Computed values

According to PBEsol at r2SCAN's lattice, a beryllium–hydrogen defect pair (Be_B–Hᵢ) in cubic boron arsenide [F4̄3m] (charge 0, Cs symmetry, local vibrational mode: the 3rd highest of 5) (remark: may lie within the host's longitudinal optical band) has a harmonic frequency calculated in the 64-atom host supercell with one k-point of 738 cm⁻¹.

At the rev-vdW-DF2 level, the band of the bend of OH bonded to Hf and Zr (mixed with the Hf-O stretch of O bonded to Hf and Zr; bend of OH bonded to Zr; the 2nd highest in wavenumber of 3 such; one mode per cell) at the reacting site after the step O-HfCl3* + H2O → O-HfCl2(OH)* + HCl (earlier: HfCl4 binds at O-H and loses Cl as HCl) on ZrO₂(1̄11) (monoclinic, hydroxylated, 4.5 bridging OH/nm²) (1.3 nm² cell) (remark: such values missed their lab check in r2SCAN+rVV10; the product may have lower forms) shows a vibrational frequency in the harmonic approximation of 720 cm⁻¹.

According to r2SCAN+rVV10, a gain peak (mostly the O-H stretch of hydrogen-bonded OH bonded to Si) in the infrared difference spectrum (after less before, reacting groups only, field normal to the surface, 20 cm-1 line width) of the step O-H* + Hf(NEt2)4 → O-Hf(NEt2)3* + HNEt2 on OH-terminated α-cristobalite SiO₂(101) with 4.9 single Si-OH groups per nm² (1.6 nm² cell) (remark: such values missed their lab check in r2SCAN+rVV10; the product may have lower forms) has a vibrational frequency in the harmonic approximation of 2632 cm⁻¹.

At the r²SCAN level, a silicon–oxygen defect pair (Si_Hf–Oᵢ) in ordered Hf₀.₅Zr₀.₅O₂ [Pc] (polar orthorhombic phase, Hf and Zr in alternate (001) planes, charge +2, at a 4-fold site of O, C1 symmetry, local vibrational mode: the highest of 5, mainly a stretch of O-O) (remark: its lab check passed, but had no case like this) shows a vibrational frequency in the harmonic approximation of 941 cm⁻¹, a vibrational frequency in the harmonic approximation with both oxygen atoms of the defect as oxygen-18 rather than oxygen-16 of 918 cm⁻¹ and a harmonic LVM frequency (¹⁸O instead of ¹⁶O on one atom 1.46 Å away from the defect oxygen) of 912 cm⁻¹.

According to r2SCAN+rVV10, the band of the skeletal bend at C bonded to Mo and O (mixed with the skeletal bend at Mo bonded to five C and O; the 2nd highest in wavenumber of 4 such; one mode per cell) at the reacting site after the step Mo(CO)6 → Mo(CO)5* + CO on hydroxylated m-HfO₂(1̄11) with 2.3 terminal and 2.3 bridging OH groups per nm² (1.3 nm² cell) (remark: such values missed their lab check in r2SCAN+rVV10; the product may have lower forms) has a vibrational frequency in the harmonic approximation of 473 cm⁻¹ and a harmonic wavenumber ν̃ of the deuterated analogue (D instead of H) of 472 cm⁻¹.

At the HSE06 at r2SCAN's lattice level, a boron–vacancy defect pair (B_Al–V_Al) in wurtzite aluminum nitride [P6₃mc] (charge -3, C1 symmetry, local vibrational mode: the only one, mainly a stretch of N-B) (remark: the structure may be metastable in r2SCAN) shows a vibrational frequency in the harmonic approximation of 985 cm⁻¹.

According to rev-vdW-DF2, the band of the C-H stretch of CH3 bonded to N (the lower in wavenumber of 2 such; one mode per cell) at the reacting site after the step SiMe3(NMe2) → SiMe3* + NMe2* on clean p(2×2)-reconstructed Ge(100) surface with asymmetric dimers (1.3 nm² cell) (remark: the product may have lower forms) has a vibrational frequency in the harmonic approximation of 2806 cm⁻¹.

At the rev-vdW-DF2 level, the band of the antisymmetric Si-N stretch of NH bonded to two Si (one mode per cell) at the reacting site after the step N-H* + SiMe3(NMe2) → N-SiMe3* + HNMe2 on β-Si₃N₄(101̄0) functionalized with NH₂ at 4.5/nm² and NH at 4.5/nm² (1.3 nm² cell) (remark: such values missed their lab check in r2SCAN+rVV10; the product may have lower forms) shows a vibrational frequency in the harmonic approximation of 916 cm⁻¹.

According to r2SCAN+rVV10, the band of the symmetric Mo-C stretch of C bonded to Mo and O (one mode per cell) at the reacting site after the step Mo(CO)6 → Mo(CO)5* + CO* on bare Al(111) surface (1.1 nm² cell) (remark: such values missed their lab check in r2SCAN+rVV10; the product may have lower forms) has a vibrational frequency in the harmonic approximation of 457 cm⁻¹.

According to PBEsol at r2SCAN's lattice, an aluminum–nitrogen defect pair (Al_Ge–N_O) in alpha-quartz germania (charge +1, C1 symmetry, local vibrational mode: the highest of 5 found about its light atoms, mainly a stretch of O-N) (remark: its lab check passed, but had no case like this) has a vibrational frequency in the harmonic approximation of 1186 cm⁻¹.

According to PBEsol at r2SCAN's lattice, B on Si's site next to P on Si's site in HfSiO4 [I41/amd] (charge 0, Cs symmetry, local vibrational mode: the 3rd highest of 6, in a phonon gap) (remark: its lab check passed, but had no case like this) has a vibrational frequency in the harmonic approximation of 820 cm⁻¹.

According to HSE06, a nitrogen–nitrogen defect pair (N_S–N_S) in 2H-tungsten disulphide [P6₃/mmc] (2H polytype, at the measured lattice, charge 0, Cs symmetry, local vibrational mode: the 3rd highest of 8, shared by the defect's N and N) has a vibrational frequency in the harmonic approximation of 620 cm⁻¹.

At the PBEsol level, the band of the antisymmetric W-F stretch of F bonded to W (one mode per cell) at the reacting site after the step WF5* → WF4* + F* (earlier: WF6 dissociates at its bond to F) on bare Ru(0001) surface (1.0 nm² cell) (remark: such values missed their lab check in r2SCAN+rVV10; the product may have lower forms) shows a vibrational frequency in the harmonic approximation of 663 cm⁻¹.

At the RPBE at r2SCAN's lattice level, a nitrogen–tellurium defect pair (N_P–Te_P) in zinc-blende gallium(III) phosphide (charge +1, Cs symmetry, local vibrational mode: the 3rd highest of 3) shows a harmonic frequency calculated in the 64-atom host supercell with one k-point of 466 cm⁻¹.

At the rev-vdW-DF2 level, the band of the antisymmetric deformation of CH3 bonded to Si and W (mixed with the umbrella of CH3 bonded to N; the higher in wavenumber of 2 such; 2 modes per cell) at the reacting site after the step SiMe3(NMe2) → SiMe3* + NMe2* on bare W(110) surface (1.1 nm² cell) (remark: such values missed their lab check in r2SCAN+rVV10; the product may have lower forms) shows an ω_harm (intensity-weighted mean) of 1413 cm⁻¹.

At the r²SCAN level, Si on La's site next to interstitial H in hexagonal La2O3 [P-3m1] (charge +2, C1 but nearly Cs symmetry, local vibrational mode: the 2nd highest of 7) (remark: its lab check passed, but had no case like this; may depend on the cell's size and k-points) shows a vibrational frequency in the harmonic approximation of 880 cm⁻¹, a harmonic LVM frequency ω after D-for-H substitution at the defect of 878 cm⁻¹ and a wavenumber ν̃ in the harmonic approximation (Si-30 replacing Si-28 on the defect's Si site) of 867 cm⁻¹.